Simulation summary

r2SCAN meta-GGA run on RuCuAl4 in P4/mmm, -1% biaxial strain in the (001) plane finished: lattice constant a = 4.231 Å, lattice constant c = 5.429 Å, density = 4.657 g/cm³, mean distance to the nearest neighbour = 2.506 Å, shortest distance from Al to its first shell of neighbours = 2.503 Å, longest distance from Al to its first shell of neighbours = 2.992 Å
PET-OMAD-S (machine-learned potential) run on Na1 P1 Pd1 Se4 in I4/mcm, No. 140, biaxially strained by -0.5% in the (100) plane finished: energy relative to the unstrained cell = 0.251 meV/atom, mean in-plane stress, positive in tension = -0.325 GPa